compound & space group & functional & result \\
\hline
ScPt$_{3}$Si$_{2}$ & #12 & r2SCAN & states at the Fermi level per eV per atom of its element (Sc 3d) 0.62; states at the Fermi level per eV per atom of its element (Pt 5d) 0.29; states at the Fermi level per eV per atom of its element (Si 3p) 0.33 \\
Tl$_{2}$Ag$_{2}$TeS$_{4}$ & #12 & r2SCAN & electron density of states mass 0.31 m_e; effective density of conduction states at 300 K 4.3e+18 per cm³; distance to the next conduction band 1.25 eV; hole mass 1.2 m_e; hole density of states mass 2.8 m_e; effective density of valence states at 300 K 1.2e+20 per cm³ \\